When VNb3C2P2 (#156) is calculated with GGA-PBEsol, the density of states within about 0.2 eV of the Fermi level is 0.380 states/eV per atom, the shear modulus (Hill average) is 153.1 GPa, the Young's modulus (Hill average) is 378.9 GPa, the elastic constant C11 is 395.9 GPa, the elastic constant C12 is 124.3 GPa and the elastic constant C13 is 180.6 GPa.
When Nb3Zn (Pm-3m) is calculated with WC (remark: without LO-TO splitting), the highest zone-center phonon is 241 cm-1.
We ran M08-SO on Cs2NaAlCl6 (#225) and found that its computed smallest direct gap is 8.106 eV.
We ran HSE on Cu2HgGeSe2Te2 (#42) (under biaxial strain of +1.6% in the (010) plane) and found that its energy relative to the unstrained cell is 4.065 meV/atom and its mean in-plane stress, positive in tension is 1.536 GPa.
We ran DFT-LDA on YInO3 (#8) (remark: doubtful: it includes the strain energy of another functional's geometry) and found that its formation energy is -2.9 eV/atom.
When AlB2-type TiB2 is calculated with r²SCAN (remark: doubtful: two programs disagree under PBEsol), the resistivity at 300 K is 7 μΩ cm. As measured, TiB2 (P6/mmm) has a resistivity of 9 μΩ cm (C32 hexagonal).
When Ta3B2 (P4/mbm) is calculated with r²SCAN, the resistivity at 300 K is 9 μΩ cm.
When Ru5Cu (#187) is calculated with r²SCAN, the density of states within about 0.2 eV of the Fermi level is 0.822 states/eV per atom, the Drude plasma energy (mean over directions) is 6.742 eV, the Drude plasma energy (in the basal plane) is 7.521 eV, the Drude plasma energy (along c) is 4.822 eV, the resistivity times mean free path, ρλ (mean over directions) is 6.088 10⁻¹⁶ Ω m² and the resistivity times mean free path, ρλ (in the basal plane) is 4.991 10⁻¹⁶ Ω m².
When BaMg2O3 (#71) (under biaxial strain of +0.8% in the (100) plane) is calculated with PET-OMat-S (machine-learned potential), the mean lattice thermal conductivity at 300 K is 7.278 W/(m K) and the mean lattice thermal conductivity at 300 K with a single isotope of each element is 7.388 W/(m K).
When AgIrS2 (#166) is calculated with MACE-MPA-0 (machine-learned potential), the volume is 20 Å³/atom.
When In5Ga2Sb3As4 (#160) is calculated with CHGNet 0.3.0 (machine-learned potential) (remark: without LO-TO splitting), the highest zone-center phonon is 162 cm-1.
When CuAl3As2Te2 (#115) is calculated with GGA-PBEsol, the hole mass (harmonic mean over directions) is 0.264 m_e, the shear modulus (Hill average) is 31.07 GPa, the Young's modulus (Hill average) is 80.38 GPa, the elastic constant C11 is 114.1 GPa and the elastic constant C12 is 30.72 GPa.
We ran WC on CaPdLiZn (#160) and found that its volume is 20 Å³/atom.
We ran HSE on ordered AlAs0.8Sb0.2 (#119) and found that its computed smallest direct gap is 1.850 eV.
When ordered Ga0.625Al0.375Sb0.5As0.5 (#38) is calculated with PET-OMAD-S (machine-learned potential), the shear modulus (Hill average) is 32.39 GPa, the Young's modulus (Hill average) is 81.32 GPa, the highest zone-centre vibration of the computed cell is 338.6 cm⁻¹, the energy of mixing from Ga5Al3Sb8 and Ga5Al3As8 in the Amm2 structure is 24.13 meV/atom, the Poisson's ratio (Hill average) is 0.255 and the Vickers hardness (empirical estimate) is 4.891 GPa.
When MgCaPt2Al2 (#164) is calculated with MACE-MPA-0 (machine-learned potential), the formation energy is -0.9 eV/atom.
When ordered Mg0.25Cd0.75Te0.25S0.5Se0.25 (#6) is calculated with MS1, the electron effective mass is 0.15 m_e.
When AuCuAl2O4 (P-6m2) is calculated with r²SCAN (remark: without LO-TO splitting), the highest zone-center phonon is 830 cm-1.
When HfRuVN3 (#44) (in the unit cell of HfTiVN3) is calculated with HSE (remark: doubtful: the cell isn't fully relaxed), the magnetic moment is 0.3 μB/atom.
When Co5NiPt3 (#157) is calculated with EAM (force field), the transverse speed of sound in a polycrystal is 2.029 km/s and the elastic Debye temperature is 294.5 K.
When CuInTe2 (R3m) is calculated with HSE (remark: doubtful: it includes the strain energy of another functional's geometry), the formation energy is -0.4 eV/atom. In the lab, CuInTe2 (I-42d) shows a formation enthalpy of -107.1 kJ/mol.
We ran r²SCAN on L12 Fe3Ga (under +4.5% shear between [001] and [110]) and found that its density of states within about 0.2 eV of the Fermi level is 0.412 states/eV per atom, its mean Fermi velocity is 3.483 10⁵ m/s, its spin polarisation near the Fermi level is -42.09 %, its largest spin moment on one atom is 2.601 μB, its energy relative to the unstrained cell is 10.02 meV/atom and its shear stress is 5.849 GPa. Experiment gives unstrained Fe3Ga (Fm-3m) an ordered moment of 2.18 μB (for Fe, 298 K, site D).
We ran GGA-PBEsol on Al7P4As2Sb (R3m) and found that its shear modulus (Hill average) is 38.69 GPa, its Young's modulus (Hill average) is 99.11 GPa, its elastic constant C11 is 132.1 GPa, its elastic constant C12 is 49.86 GPa, its elastic constant C13 is 41.55 GPa and its elastic constant C33 is 148.3 GPa.
When In2SeI4 (I4/mmm) is calculated with optB88-vdW, the bulk modulus is 14 GPa.